[r2SCAN with HSE06 band edges] Sr2Ge3O8 (space group No. 12), substitutional aluminum impurity at the germanium site (AlGe), site 4h at 0 0.26 0.5: full width at half maximum of the emission band at 300 K for electron capture at charge 0 = 0.74 eV
[r2SCAN with HSE06 band edges] SrHfSi3O9 (space group No. 188), substitutional aluminum impurity at the hafnium site (AlHf) (remark: further charges may be stable): full width at half maximum of the emission band at 300 K for electron capture at charge 0 = 0.84 eV
[r2SCAN+rVV10 with HSE06 band edges] Zn3BeTe4 (space group No. 121), substitutional aluminum impurity at the zinc site (AlZn), site 4d at 0 0.5 0.25: FWHM at 300 K of the luminescence from hole capture by a centre of charge -1 = 0.42 eV
[HSE] rhombohedral YOF (space group R-3m), interstitial Fe (remark: further charges may be stable): full width at half maximum of the emission band at 300 K for electron capture at charge +2 = 0.67 eV
[r2SCAN with HSE06 band edges] CuInSiS4 (space group No. 82), substitutional phosphorus impurity at the silicon site (PSi) (remark: further charges may be stable): FWHM at 300 K of the luminescence from hole capture by a centre of charge -1 = 0.43 eV
[r2SCAN+rVV10 with HSE06 band edges] Zn5Te4S (space group No. 44), substitutional fluorine impurity at the tellurium site (FTe), site 4d at 0 0.3 0.29: full width at half maximum of the emission band at 300 K for electron capture at charge 0 = 0.43 eV
[r2SCAN+rVV10 with HSE06 band edges] Rb2Mg5As4 (space group No. 63), substitutional scandium impurity at the magnesium site (ScMg), site 8f at 0 0.36 0.61 (remark: further charges may be stable): FWHM at 300 K of the luminescence from hole capture by a centre of charge 0 = 0.29 eV
[r2SCAN with HSE06 band edges] K2Zr(BO3)2 (space group No. 166), substitutional aluminum impurity at the zirconium site (AlZr) (remark: further charges may be stable): full width at half maximum of the emission band at 300 K for electron capture at charge 0 = 0.83 eV
[r2SCAN+rVV10 with HSE06 band edges] Nb2PS10 (space group No. 18), substitutional nitrogen impurity at the sulfur site (NS), site 4c at 0.06 0.62 0.4: full width at half maximum of the emission band at 300 K for electron capture at charge 0 = 0.21 eV
[r2SCAN with HSE06 band edges] beta-gallium(III) oxide, substitutional lead impurity at the gallium site (PbGa), site 4i at 0.34 0 0.19: FWHM at 300 K of the luminescence from hole capture by a centre of charge 0 = 0.69 eV
[r2SCAN+rVV10 with HSE06 band edges] MgCdTe2 (space group No. 31), missing cadmium atom (VCd): full width at half maximum of the emission band at 300 K for electron capture at charge -1 = 0.32 eV
[r2SCAN with HSE06 band edges] ScWN3 (space group No. 11), missing nitrogen atom (VN), site 2e at 0.78 0.25 0.76 (remark: further charges may be stable): FWHM at 300 K of the luminescence from hole capture by a centre of charge +2 = 0.50 eV